First-principles data

In(SH) insertion into H3Si-SiH3; CCSD(T) at the basis limit; insertion barrier: 159.14 kJ/mol; reaction energy: -11.88 kJ/mol; singlet-triplet gap of the attacker: 267.49 kJ/mol
the insertion of BCl into H3Si-SiH3; CCSD(T) (Psi4, jul-cc-pV(D+d)Z); insertion barrier: 84.96 kJ/mol; reaction energy: -196.61 kJ/mol; singlet-triplet gap of the attacker: 244.62 kJ/mol
SiH(OH) insertion into H3Si-SiH2Cl; CCSD(T) at the basis limit; insertion barrier: 21.83 kJ/mol; reaction energy: -168.59 kJ/mol; singlet-triplet gap of the attacker: 169.08 kJ/mol
Ga(NH2) insertion into H3Si-SiH3; OrbMol (a learned potential, on PBE0 structures); insertion barrier: 150.69 kJ/mol; reaction energy: -58.90 kJ/mol
the insertion of SiHCl into H3Ge-OH; HSE06 (Psi4); insertion barrier: -55.88 kJ/mol; reaction energy: -281.07 kJ/mol
AlBr insertion into H3C-SiH3; OrbMol (a learned potential, on PBE0 structures); insertion barrier: 185.71 kJ/mol; reaction energy: -63.12 kJ/mol; singlet-triplet gap of the attacker: 117.28 kJ/mol
BF insertion into H3Si-SiH2Cl; CCSD(T) at the basis limit; insertion barrier: 87.46 kJ/mol; reaction energy: -138.32 kJ/mol; singlet-triplet gap of the attacker: 352.78 kJ/mol
BCl insertion into H3C-SiH3; OrbMol (a learned potential, on PBE0 structures); insertion barrier: 85.36 kJ/mol; reaction energy: -243.87 kJ/mol; singlet-triplet gap of the attacker: 203.64 kJ/mol
N(NH2) insertion into H3Si-SiH3; OrbMol (a learned potential, on PBE0 structures); insertion barrier: 11.94 kJ/mol; reaction energy: -289.89 kJ/mol; singlet-triplet gap of the attacker: 66.27 kJ/mol
the insertion of InH into H3CH2Si-Cl; OrbMol (a learned potential, on PBE0 structures); insertion barrier: 84.01 kJ/mol; reaction energy: -53.29 kJ/mol
the insertion of AlH into H3Si-F; MP2 (Psi4); insertion barrier: 35.78 kJ/mol; reaction energy: -177.04 kJ/mol
Al(SiH3) insertion into H3Si-SiH3; ωB97M-V (PySCF, def2-TZVPD); insertion barrier: 35.31 kJ/mol; reaction energy: -114.05 kJ/mol; singlet-triplet gap of the attacker: 156.07 kJ/mol
CBr2 insertion into H3C-SnH3; CCSD(T) at the basis limit; insertion barrier: 36.67 kJ/mol; reaction energy: -300.60 kJ/mol; singlet-triplet gap of the attacker: 75.66 kJ/mol
Al(OH) insertion into H3C-SiH3; CCSD(T) (Psi4, jul-cc-pV(D+d)Z); insertion barrier: 196.46 kJ/mol; reaction energy: -54.76 kJ/mol; singlet-triplet gap of the attacker: 287.71 kJ/mol
SiHCl insertion into H3Si-Cl; MP2 (Psi4); insertion barrier: 8.63 kJ/mol; reaction energy: -198.04 kJ/mol
AlF insertion into H3Si-GeH3; OrbMol (a learned potential, on PBE0 structures); insertion barrier: 138.92 kJ/mol; reaction energy: -52.21 kJ/mol; singlet-triplet gap of the attacker: 70.23 kJ/mol
AlF insertion into ClH2Si-F; ωB97M-V (PySCF); insertion barrier: 84.13 kJ/mol; reaction energy: -73.33 kJ/mol
the insertion of GaH into ClH2Si-F; ωB97M-V (PySCF, basis: def2-TZVPD, spin orbit: False); insertion barrier: 63.42 kJ/mol; reaction energy: -31.42 kJ/mol
Si(OH)2 insertion into H3Si-SiH3; OrbMol (a learned potential, on PBE0 structures); insertion barrier: 118.72 kJ/mol; reaction energy: -90.44 kJ/mol; singlet-triplet gap of the attacker: 295.50 kJ/mol